Calculated properties

At the HSE06 on r2SCAN+rVV10 geometries level, ZB AlN containing 8.33% beryllium and 8.33% titanium (cation basis) (fully relaxed, single Al40Be4Ti4N48 SQS) (remark: this method missed its lab check) shows a computed energy gap (counting any defect levels) of 3.4 eV.
According to HSE06 on r2SCAN+rVV10 geometries, tetragonal P42/nmc HfO2 with La substituting 6.25% of the cation sites and charge-compensating vacancies on 1.56% of the O sites (epitaxially strained to the (111) plane of the polar phase at +3% biaxial strain, in its own lowest-energy orientation, single Hf30La2O63 SQS) (remark: not checked against measurements; the tetragonal cell is distorted, and is tetragonal only on average) has a computed energy gap (counting any defect levels) of 5.9 eV.
At the HSE level, HfO2 in the tetragonal P42/nmc phase with 6.25% calcium and 6.25% tungsten substitution on the cation sublattice (fully relaxed, single Hf28Ca2W2O64 SQS) (remark: not checked against measurements; the tetragonal cell is distorted, and is tetragonal only on average) shows a computed energy gap (counting any defect levels) of 4.5 eV.
At the HSE level, HfO2:Eu (Pca2₁, 18.8% cation-site substitution, 4.69% of O sites vacant for charge balance) (fully relaxed, single Hf26Eu6O61 SQS) (remark: not checked against measurements; the polar phase is strongly distorted; a more distorted form of the stress-free polar phase is lower; 4f levels left out) shows a computed energy gap (counting any defect levels) of 5.6 eV.